{"compound": "Ca3ScNBi2", "space_group": "Immm", "method": "PBEsol", "cell volume per atom [Å^3/atom]": 24.4}
{"compound": "CoNi2Ga6", "space_group": "P-3m1", "system": "(10-10) surface, 10.4 Å film", "method": "HSE06", "workfunction [eV]": 4.42}
{"compound": "AgSr4", "space_group": "Fdd2", "system": "(010) surface plane, 7.5 Å film", "method": "HSE06", "theoretical energy gap [eV]": 0.00}
{"compound": "TiRhPtZn", "space_group": "I-4m2", "system": "(100) surface, 4.0 Å film", "method": "PET-OMat-S (machine-learned potential)", "specific surface energy [J m-2]": 1.86}
{"compound": "MgSbSe2Br", "space_group": "C2/m", "method": "PBEsol", "remark": "without LO-TO splitting", "ω_max(Γ) [cm^-1]": 286}
{"compound": "NiTi3", "system": "(001)-oriented film, about 8 Å thick", "method": "v2-sregTM", "density of states within about 0.2 eV of the Fermi energy [states/eV per atom]": 1.434}
{"compound": "Pd2BaP4", "space_group": "I4/mmm", "system": "(100) surface plane, 10.2 Å film", "method": "r²SCAN+rVV10", "workfunction [eV]": 4.33}
{"compound": "Ca4Au3Bi", "space_group": "R-3m", "method": "PBEsol", "bulk modulus [GPa]": 48}
{"compound": "HgSbP", "space_group": "P3m1", "system": "Bi substituting for Sb, 1 in 9", "method": "PBEsol", "density of states within about 0.4 eV of the Fermi energy [states/eV per atom]": 0.324}
{"compound": "TlNi3Y2Ge4", "space_group": "P-4m2", "method": "PBEsol", "density of states within about 0.4 eV of the Fermi energy [states/eV per atom]": 0.378}
{"compound": "CsI4", "space_group": "P21/c", "method": "PET-MAD-S 1.6 (machine-learned potential)", "formation energy per atom [eV/atom]": -0.97}
{"compound": "In3GeO6", "space_group": "Cmc21", "system": "Sn substituting for In (5-fold site), 1 in 12", "method": "r2SCAN", "density of states within about 0.4 eV of the Fermi energy [states/eV per atom]": 0.085}